With HSE06 on r2SCAN geometries, we obtain for a Zn atom (with a share of the trapped electrons; neighbours O at 1.94, 1.95 and 2.07 Å; nearest metal Zn at 2.42 Å; 4.34 Å from the defect) at interstitial H (charge -1; as a hydroxyl; nearest metals Zn at 2.4 Å, Zn at 2.4 Å, In at 2.6 Å, Zn at 2.7 Å and In at 2.9 Å) in amorphous In-Zn-O with In:Zn = 1:5 (remark: such values missed their lab check; a learned potential made the glass; it may ionize in a larger cell; metals trap two of the electrons, and in HSE06 such forms are almost never as stable as charge +1) a C_Q(⁶⁷Zn) of -22.5 MHz and an asymmetry parameter of the nuclear quadrupole interaction of 0.38.
With LAK on r2SCAN geometries, we obtain for a Zn atom (bonded to 4 O; 3.97 Å from the defect) at interstitial H (charge +1; as a hydroxyl; nearest metals Zn at 2.4 Å, Ga at 2.5 Å, Zn at 2.6 Å, Zn at 2.6 Å and Zn at 2.8 Å) in amorphous Ga-Zn-O with Ga:Zn = 1:5 (remark: such values missed their lab check; a learned potential made the glass; includes a lasting rearrangement of the glass) a C_Q(⁶⁷Zn) of 28.1 MHz.